First-principles data

the aqueous cleavage of the Si-Si bond of Si(OSiH3)(SiH3)(OH)-SiH3 (a cluster model of silicon with oxygen) by HF, 3 further explicit waters, etchant at 1 mol/L, an alternative to the lowest path found, associative path / PBE0-D3(BJ)/SMD//B3LYP-D4 (remark: this method missed its lab check) / Gibbs free energy of activation ΔG‡ at 25 °C for the greatest climb from the reactants or any previously reached minimum: 77.7 kJ mol⁻¹
the aqueous cleavage of the Si-N bond of Si(SiH3)(NH2)2-NHSiH3 (a cluster model of silicon-rich nitride) by F⁻, 3 further explicit waters, etchant at 1 mol/L, associative path / ωB97M-V/SMD//B3LYP-D4 (remark: this method missed its lab check; the vibrations don't confirm a saddle; ωB97M-V's Si-N barriers are far below those from measured etch rates) / Gibbs free energy of activation ΔG‡ at 25 °C for the greatest climb from the reactants or any previously reached minimum: 76.7 kJ mol⁻¹ / log10 of the per-bond transition state theory rate in s⁻¹ at 25 °C in 1 M etchant: -0.7 / common logarithm of the per-bond second-order rate constant k2 in L mol⁻¹ s⁻¹ (Eyring theory, 25 °C, infinite dilution): -0.7
Si–C bond cleavage in the SiC or SiCO cluster model Si(OH)3-CH2SiH3 by OH⁻ in aqueous solution, 1 further explicit water, etchant at 1 mol/L, associative path / PBE0-D3(BJ)/SMD//B3LYP-D4 (remark: this method missed its lab check; with so few waters the separated reactants lie too high, so the etchant seems too reactive) / Gibbs free energy of activation ΔG‡ at 25 °C for the greatest climb from the reactants or any previously reached minimum: 92.9 kJ mol⁻¹ / log10 of the per-bond transition state theory rate in s⁻¹ at 25 °C in 1 M etchant: -3.5
reaction of HCl with MoO2(OH)–OMoO2OH (model compound for MoO3) that cleaves the Mo–O linkage in aqueous solution, 3 extra explicit H2O, preassociated etchant at 1 mol/L, alternative to the lowest path found, direct route, no adduct / r²SCAN-D4/SMD//B3LYP-D4 (remark: this method missed its lab check; the metal has fewer neighbors than in many solids, so may react far more easily than its film; the metal may hold too few waters; ωB97M-V's barriers on metals are below measured ones; forms with a further bridge, which can be much lower, were left out) / Gibbs free energy of activation ΔG‡ at 25 °C for the greatest climb from the reactants or any previously reached minimum: 82.5 kJ mol⁻¹
the aqueous cleavage of the Si-N bond of Si(NH2)F2-NHSiH3 (a cluster model of silicon nitride) by HF, 3 further explicit waters, etchant at 1 mol/L, associative path / DLPNO-CCSD(T)/CBS//B3LYP-D4 plus ωB97M-V/SMD solvation (remark: this method missed its lab check; ωB97M-V's Si-N barriers are far below those from measured etch rates) / Gibbs free energy of activation ΔG‡ at 25 °C for the greatest climb from the reactants or any previously reached minimum: 47.7 kJ mol⁻¹ / log10 of the per-bond transition state theory rate in s⁻¹ at 25 °C in 1 M etchant: 4.4
aqueous oxidation of the Si-Si bond of Si(OSiH3)(SiH3)(OH)-SiH3 (a cluster model of silicon with oxygen) by H2O2, 3 additional explicit water molecules, 1 M etchant, stepwise oxidation / r²SCAN-D4/SMD//B3LYP-D4 (remark: this method missed its lab check) / Gibbs free energy of activation ΔG‡ at 25 °C for the greatest climb from the reactants or any previously reached minimum: 61.7 kJ mol⁻¹ / log10 of the per-bond transition state theory rate in s⁻¹ at 25 °C in 1 M etchant: 2.0
H3O⁺-promoted hydrolysis of the Si–N bond of the Si3N4 model cluster Si(NHSiH3)2(NH2)-NH2 in water, 3 extra explicit H2O, [etchant] = 1 M, associative pathway / ωB97M-V/C-PCM//B3LYP-D4 (remark: this method missed its lab check; the vibrations don't confirm a saddle; ωB97M-V's Si-N barriers are far below those from measured etch rates) / Gibbs free energy of activation ΔG‡ at 25 °C for the greatest climb from the reactants or any previously reached minimum: 21.1 kJ mol⁻¹ / log10 of the per-bond transition state theory rate in s⁻¹ at 25 °C in 1 M etchant: 9.1
hydrolysis of the Si–C bond of Si(OH)2F-CH3 (a low-k organosilicate cluster model) in aqueous solution, associative mechanism in pure water, 3 extra explicit H2O, alternative to the lowest-energy path found / r²SCAN-D4/SMD//B3LYP-D4 (remark: this method missed its lab check) / Gibbs free energy of activation ΔG‡ at 25 °C for the greatest climb from the reactants or any previously reached minimum: 164.4 kJ mol⁻¹
rupture of the silicon-silicon dimer bond of SiH-Si by the aqueous OH⁻ anion in a model silicon cluster (a nine-atom cage taken from Si(100) and passivated with hydrogen), microsolvated by 3 extra waters, 1 mol/L etchant, direct reaction without forming an adduct, not the most favorable path found / LC-ωPBE-D3(BJ)/SMD//B3LYP-D4 (remark: this method missed its lab check) / Gibbs free energy of activation ΔG‡ at 25 °C for the greatest climb from the reactants or any previously reached minimum: 66.9 kJ mol⁻¹
the aqueous cleavage of the Y-O bond of YF2(H2O)-OY(OH)2(H2O) (a cluster model of Y2O3) by H2O2 (keeping its O-O bond), 3 further explicit waters, etchant at 1 mol/L, an alternative to the lowest path found, a path on which the metal first binds the new group / PBE0-D3(BJ)/SMD//B3LYP-D4 (remark: this method missed its lab check; the metal has fewer neighbors than in many solids, so may react far more easily than its film; the metal may hold too few waters; ωB97M-V's barriers on metals are below measured ones; forms with a further bridge, which can be much lower, were left out) / Gibbs free energy of activation ΔG‡ at 25 °C for the greatest climb from the reactants or any previously reached minimum: 30.5 kJ mol⁻¹
GeF3-OSiH3 + HF2⁻ reaction (aqueous, Ge-O cleavage, SiGe oxide cluster model), 3 added explicit waters, c(etchant) = 1 mol/L, associative path instead of the lowest path located / PBE0-D3(BJ)/SMD//B3LYP-D4 (remark: this method missed its lab check; rough, as a constrained structure stands in for a saddle) / Gibbs free energy of activation ΔG‡ at 25 °C for the greatest climb from the reactants or any previously reached minimum: 42.5 kJ mol⁻¹
the aqueous cleavage of the B-O bond of B(OH)F-OSi(OH)3 (a cluster model of borosilicate glass) by water (helped by H3PO4), 3 further explicit waters, etchant at 1 mol/L, an alternative to the lowest path found, associative path / ωB97M-V/SMD//B3LYP-D4 (remark: this method missed its lab check) / Gibbs free energy of activation ΔG‡ at 25 °C for the greatest climb from the reactants or any previously reached minimum: 58.7 kJ mol⁻¹
Ge(GeH3)F2-GeH3 + HF reaction in water (Ge-Ge cleavage, Ge cluster model), 1 M etchant, +3 explicit H2O, direct reaction, no adduct formed / LC-ωPBE-D3(BJ)/SMD//B3LYP-D4 (remark: this method missed its lab check; ωB97M-V's barriers for Ge and SiGe are far above those from measured etch rates) / Gibbs free energy of activation ΔG‡ at 25 °C for the greatest climb from the reactants or any previously reached minimum: 162.7 kJ mol⁻¹ / log10 of the per-bond transition state theory rate in s⁻¹ at 25 °C in 1 M etchant: -15.7
Si–N scission by OH⁻(aq) at Si(NH2)2-NH in cyclo-Si(NH2)2NH(SiH2NH) (Si3N4 cluster model), 3 extra explicit H2O, [etchant] = 1 M, associative pathway / LC-ωPBE-D3(BJ)/SMD//B3LYP-D4 (remark: this method missed its lab check; ωB97M-V's Si-N barriers are far below those from measured etch rates) / Gibbs free energy of activation ΔG‡ at 25 °C for the greatest climb from the reactants or any previously reached minimum: 61.1 kJ mol⁻¹ / log10 of the per-bond transition state theory rate in s⁻¹ at 25 °C in 1 M etchant: 2.1
reaction of aqueous HF2⁻ with Si(OSiH3)2(SiH3)-H (a cluster model of the native oxide on silicon) that breaks the Si-H bond, 3 added explicit waters, c(etchant) = 1 mol/L, associative path instead of the lowest path located / ωB97M-V/C-PCM//B3LYP-D4 (remark: this method missed its lab check; rough, as a constrained structure stands in for a saddle) / Gibbs free energy of activation ΔG‡ at 25 °C for the greatest climb from the reactants or any previously reached minimum: 104.4 kJ mol⁻¹
cleavage of the Si-N bond in Si(NH2)3-N(SiH3)2 (Si3N4 cluster model) by aqueous HF in the presence of H3PO4, reactants plus 3 explicit H2O, preformed etchant complex conc. 1 M, associative mechanism, alt. to lowest path found / LC-ωPBE-D3(BJ)/SMD//B3LYP-D4 (remark: this method missed its lab check; ωB97M-V's Si-N barriers are far below those from measured etch rates) / Gibbs free energy of activation ΔG‡ at 25 °C for the greatest climb from the reactants or any previously reached minimum: 131.6 kJ mol⁻¹
the aqueous cleavage of the Si-O bond of Si(OH)3-OSiH3 (a cluster model of SiO2) by water (helped by ethylenediamine), 3 further explicit waters, etchant at 1 mol/L, an alternative to the lowest path found, associative path / PBE0-D3(BJ)/SMD//B3LYP-D4 (remark: this method missed its lab check) / Gibbs free energy of activation ΔG‡ at 25 °C for the greatest climb from the reactants or any previously reached minimum: 57.7 kJ mol⁻¹
Si-Ge bond-breaking step in wet etching of SiGe (modeled by the SiH2F-GeH3 cluster) by liquid water, extra explicit H2O: 3, medium: pure water, mechanism: associative / DLPNO-CCSD(T)/CBS//B3LYP-D4 plus ωB97M-V/SMD solvation (remark: this method missed its lab check; ωB97M-V's barriers for Ge and SiGe are far above those from measured etch rates) / Gibbs free energy of activation ΔG‡ at 25 °C for the greatest climb from the reactants or any previously reached minimum: 83.9 kJ mol⁻¹ / common logarithm of the transition-state theory (TST) rate per bond per second in pure water at 25 °C: -1.9
Si–H bond cleavage in Si(SiH3)2(OH)-H (Si cluster model) by H2O in aqueous solution, extra explicit H2O: 3, medium: pure water, mechanism: associative / LC-ωPBE-D3(BJ)/SMD//B3LYP-D4 (remark: this method missed its lab check) / Gibbs free energy of activation ΔG‡ at 25 °C for the greatest climb from the reactants or any previously reached minimum: 100.5 kJ mol⁻¹ / common logarithm of the transition-state theory (TST) rate per bond per second in pure water at 25 °C: -4.8
aqueous cleavage of the Si-H bond of Si(BH3⁻)(SiH3)(OH)-H (a cluster model of silicon with boron) by water, +3 explicit H2O, pure H2O, direct, no adduct / PBE0-D3(BJ)/SMD//B3LYP-D4 (remark: this method missed its lab check) / Gibbs free energy of activation ΔG‡ at 25 °C for the greatest climb from the reactants or any previously reached minimum: 135.4 kJ mol⁻¹ / common logarithm of the transition-state theory (TST) rate per bond per second in pure water at 25 °C: -10.9
the aqueous cleavage of the Si-O bond of Si(OH)3-OSi(OH)3 (a cluster model of SiO2) by HF2⁻, 1 further explicit water, etchant at 1 mol/L, associative path / ωB97M-V/C-PCM//B3LYP-D4 (remark: this method missed its lab check; with so few waters the separated reactants lie too high, so the etchant seems too reactive) / Gibbs free energy of activation ΔG‡ at 25 °C for the greatest climb from the reactants or any previously reached minimum: 38.4 kJ mol⁻¹ / log10 of the per-bond transition state theory rate in s⁻¹ at 25 °C in 1 M etchant: 6.1
the aqueous cleavage of the Ge-O bond of Ge(OH)2F-OSiH3 (a cluster model of SiGe's oxide) by acid hydrolysis with H3O⁺, 3 further explicit waters, etchant at 1 mol/L, associative path / ωB97M-V/SMD//B3LYP-D4 (remark: this method missed its lab check; probably too high, as the hydronium must stay beside the bond) / Gibbs free energy of activation ΔG‡ at 25 °C for the greatest climb from the reactants or any previously reached minimum: 52.5 kJ mol⁻¹ / log10 of the per-bond transition state theory rate in s⁻¹ at 25 °C in 1 M etchant: 3.6 / common logarithm of the per-bond second-order rate constant k2 in L mol⁻¹ s⁻¹ (Eyring theory, 25 °C, infinite dilution): 3.6
the aqueous cleavage of the Ge-H bond of Ge(GeH3)2F-H (a cluster model of germanium) by OH⁻, 3 further explicit waters, etchant at 1 mol/L, an alternative to the lowest path found, associative path / LC-ωPBE-D3(BJ)/SMD//B3LYP-D4 (remark: this method missed its lab check; ωB97M-V's barriers for Ge and SiGe are far above those from measured etch rates) / Gibbs free energy of activation ΔG‡ at 25 °C for the greatest climb from the reactants or any previously reached minimum: 103.5 kJ mol⁻¹
HF2⁻ attack on a SiH3-GeH3 cluster representing SiGe with Si–Ge bond rupture in aqueous medium, 3 extra explicit H2O, [etchant] = 1 M, associative pathway / LC-ωPBE-D3(BJ)/SMD//B3LYP-D4 (remark: this method missed its lab check; ωB97M-V's barriers for Ge and SiGe are far above those from measured etch rates) / Gibbs free energy of activation ΔG‡ at 25 °C for the greatest climb from the reactants or any previously reached minimum: 93.9 kJ mol⁻¹ / log10 of the per-bond transition state theory rate in s⁻¹ at 25 °C in 1 M etchant: -3.7
Si–C bond cleavage in the SiC or SiCO cluster model Si(CH2SiH3)2(OH)-CH2SiH3 by HF in aqueous solution, dissociative mechanism, 3 additional explicit waters, etchant concentration 1 mol/L / LC-ωPBE-D3(BJ)/SMD//B3LYP-D4 (remark: this method missed its lab check) / Gibbs free energy of activation ΔG‡ at 25 °C for the greatest climb from the reactants or any previously reached minimum: 151.3 kJ mol⁻¹ / log10 of the per-bond transition state theory rate in s⁻¹ at 25 °C in 1 M etchant: -13.7
cleavage of the Si–Si bond in the Si cluster model Si(OH)3-SiH3 by HF in water, 1 further explicit water, etchant at 1 mol/L, an alternative to the lowest path found, associative path / PBE0-D3(BJ)/SMD//B3LYP-D4 (remark: this method missed its lab check) / Gibbs free energy of activation ΔG‡ at 25 °C for the greatest climb from the reactants or any previously reached minimum: 103.6 kJ mol⁻¹
the aqueous cleavage of the Si-Si bond of SiH2(OH)-SiH2OH (a cluster model of silicon) by F⁻, 3 further explicit waters, etchant at 1 mol/L, associative path / DLPNO-CCSD(T)/CBS//B3LYP-D4 plus ωB97M-V/SMD solvation (remark: this method missed its lab check) / Gibbs free energy of activation ΔG‡ at 25 °C for the greatest climb from the reactants or any previously reached minimum: 73.8 kJ mol⁻¹ / log10 of the per-bond transition state theory rate in s⁻¹ at 25 °C in 1 M etchant: -0.1
Si-Ge bond-breaking step in wet etching of SiGe (modeled by the SiH3-GeH3 cluster) by liquid water, +3 explicit H2O, pure H2O, direct, no adduct / ωB97M-V/C-PCM//B3LYP-D4 (remark: this method missed its lab check; ωB97M-V's barriers for Ge and SiGe are far above those from measured etch rates) / Gibbs free energy of activation ΔG‡ at 25 °C for the greatest climb from the reactants or any previously reached minimum: 116.7 kJ mol⁻¹ / common logarithm of the transition-state theory (TST) rate per bond per second in pure water at 25 °C: -7.7
hydrolytic scission of the Si–N linkage of Si(OH)3-N(SiH3)2, a molecular model of silicon nitride, facilitated by F⁻ in aqueous medium, 1 M etchant, +3 explicit H2O, direct reaction, no adduct formed / r²SCAN-D4/SMD//B3LYP-D4 (remark: this method missed its lab check; ωB97M-V's Si-N barriers are far below those from measured etch rates) / Gibbs free energy of activation ΔG‡ at 25 °C for the greatest climb from the reactants or any previously reached minimum: 89.3 kJ mol⁻¹ / log10 of the per-bond transition state theory rate in s⁻¹ at 25 °C in 1 M etchant: -2.9
Si–Si bond cleavage by water in the Si cluster model Si(SiH3)F2-SiH3 in the aqueous phase, extra explicit H2O: 3, medium: pure water, mechanism: associative / ωB97M-V/C-PCM//B3LYP-D4 (remark: this method missed its lab check) / Gibbs free energy of activation ΔG‡ at 25 °C for the greatest climb from the reactants or any previously reached minimum: 94.1 kJ mol⁻¹ / common logarithm of the transition-state theory (TST) rate per bond per second in pure water at 25 °C: -3.7
Cl2-induced oxidation in water of the In–As linkage in an In(OH)2(H2O)–AsH2 cluster representing InAs, 3 additional explicit water molecules, 1 M etchant, stepwise oxidation / ωB97M-V/C-PCM//B3LYP-D4 (remark: this method missed its lab check; the metal has fewer neighbors than in many solids, so may react far more easily than its film; the metal may hold too few waters; ωB97M-V's barriers on metals are below measured ones) / Gibbs free energy of activation ΔG‡ at 25 °C for the greatest climb from the reactants or any previously reached minimum: 34.8 kJ mol⁻¹ / log10 of the per-bond transition state theory rate in s⁻¹ at 25 °C in 1 M etchant: 6.7
aqueous oxidation of the Si-Si bond of SiH3-SiH3 (a cluster model of silicon) by H2O2 with NH3, 3 further explicit waters, etchant at 1 mol/L, its parts already together, an alternative to the lowest path found, multistep oxidation / PBE0-D3(BJ)/SMD//B3LYP-D4 (remark: this method missed its lab check) / Gibbs free energy of activation ΔG‡ at 25 °C for the greatest climb from the reactants or any previously reached minimum: 79.6 kJ mol⁻¹